First-principles data

compound & space group & system & method & holes' deformation potential [eV] \\
\hline
tetragonal Ba$_{2}$AgInO$_{4}$ & P4/mbm, tetragonal & temperature: 600, bands: hse06, carriers: holes, doping: 19 & strained cells' levels (r2SCAN, without spin-orbit coupling) & 2.0 \\
hexagonal sodium phosphide & - & - & strained cells' levels (r2SCAN, without spin-orbit coupling) & 1.8 \\
tetragonal ordered Mg$_{0.5}$Zn$_{0.5}$SiAs$_{2}$ & I-4, tetragonal & - & strained cells' levels (r2SCAN, without spin-orbit coupling) & 1.7 \\
orthorhombic ordered Cd$_{0.25}$Zn$_{0.75}$Se & Pmn2$_{1}$, orthorhombic & temperature: 600, bands: hse06, carriers: holes, doping: 19 & strained cells' levels (r2SCAN, without spin-orbit coupling) & 1.9 \\
Sr-åkermanite (strontium magnesium disilicate) & P-42$_{1}$m, tetragonal & - & strained cells' levels (r2SCAN, without spin-orbit coupling) & 2.3 \\
orthorhombic ZnSnN2 & Pna21 & - & strained cells' levels (r2SCAN, without spin-orbit coupling) & 1.5 \\
tetragonal ordered In$_{0.75}$Al$_{0.25}$P & I-42m, tetragonal & temperature: 900, bands: hse06, carriers: holes, doping: 19 & strained cells' levels (r2SCAN, without spin-orbit coupling) & 1.8 \\
orthorhombic Y$_{2}$TeS$_{2}$ & Immm, orthorhombic & - & strained cells' levels (r2SCAN, without spin-orbit coupling) & 2.8 \\
rhombohedral Bi$_{3}$ScS$_{6}$ & R-3, rhombohedral & - & strained cells' levels (r2SCAN, without spin-orbit coupling) & 0.9 \\
Ca2AsBr & R-3m & temperature: 900, bands: hse06, carriers: holes, doping: 19 & strained cells' levels (r2SCAN, without spin-orbit coupling) & 2.1 \\
tetragonal AGGS & I-4, tetragonal & - & strained cells' levels (r2SCAN, without spin-orbit coupling) & 1.3 \\
orthorhombic Li$_{2}$MgSiS$_{4}$ & Pmn2$_{1}$, orthorhombic & - & strained cells' levels (r2SCAN, without spin-orbit coupling) & 3.0 \\
SbAsTe3 & C2/m & temperature: 900, bands: hse06, carriers: holes, doping: 19 & strained cells' levels (r2SCAN, without spin-orbit coupling) & 2.8 \\
tetragonal ordered ZnSn$_{0.5}$Ge$_{0.5}$P$_{2}$ & I-4, tetragonal & - & strained cells' levels (r2SCAN, without spin-orbit coupling) & 1.8 \\
trigonal Bi$_{4}$CdTe$_{7}$ & P-3m1, trigonal & - & strained cells' levels (r2SCAN, without spin-orbit coupling) & 5.1 \\
Cd5SeS4 & I-4 & temperature: 600, bands: hse06, carriers: holes, doping: 19 & strained cells' levels (r2SCAN, without spin-orbit coupling) & 1.6 \\